When O interstitial defect in amorphous InGaZnO4 (in the -1 charge state, where oxygen bonds to zinc at 2.11 Å and to indium atoms at 2.13 and 2.21 Å) is calculated with r2SCAN meta-GGA (remark: a learned potential made the glass), the Bader charge of that O is -0.94 e.